Calculations on gaseous GaCl2(SMe)⁻ (doublet, anion of: dichloro(methanethiolato)gallium) with ωB97X-D3(BJ) yield a Hirshfeld spin population on the methanethiolato ligand of 0.16.
Calculations on gaseous ScCl2(SMe)⁻ (doublet, anion of: dichloro(methanethiolato)scandium) with ωB97X-D3(BJ) yield a Hirshfeld spin population on the methanethiolato ligand of 0.02.